{"compound": "MoTaSiC3", "space_group": "No. 156", "method": "optB88-vdW", "N(E) within ~0.2 eV of E_F [states/eV per atom]": 0.524}
{"compound": "ZnRu3", "space_group": "No. 123", "method": "HSE", "N(E) within ~0.2 eV of E_F [states/eV per atom]": 0.850, "mean magnitude of the group velocity on the Fermi surface [10⁵ m/s]": 4.877, "VRH shear modulus G [GPa]": 114.2, "E_Hill [GPa]": 297.2, "elastic tensor component C11 [GPa]": 448.7, "elastic tensor component C12 [GPa]": 133.7}